The (100) surface of In2Ga3As3Sb2 [Imm2] (6.3 Å film) was studied in PET-OMat-S+D3(BJ) (machine-learned potential), where its surface energy equals 0.64 J/m2.